compound  symmetry  theory  remark  direct absorption onset at α = 1 μm⁻¹ [eV]  computed absorption onset energy minus bandgap [eV]  direct absorption onset at α = 10 μm⁻¹ [eV]  coefficient of direct absorption for 589 nm light [per μm]  ideal solar cell efficiency η (thickness L = 0.5 μm, direct absorption) [%]
Rb3Tl3CdBr8  R-3m  r²SCAN+rVV10 shifted to the HSE06 gap  -  4.34  0.15  5.04  0.00  0.0
NaIrCl4  C2/m  r²SCAN+rVV10 shifted to the HSE06 gap  -  3.35  0.31  3.54  0.00  1.7
NaTbSeS  R3m  r²SCAN shifted to the HSE06 gap  4f levels left out  3.69  0.90  3.79  0.00  0.4
Cu2Mg2(PO4)2(OH)2·5H2O  C2/c  r²SCAN+rVV10 shifted to the HSE06 gap  -  4.36  0.00  4.58  0.00  0.0